{"compound": "LaScPtNiZn4", "space_group": "#38", "method": "mBEEF", "remark": "doubtful: it includes the strain energy of another functional's geometry", "mixing enthalpy with respect to Amm2 La2PtNiZn4 and Amm2 Sc2PtNiZn4 [meV/atom]": 39.28}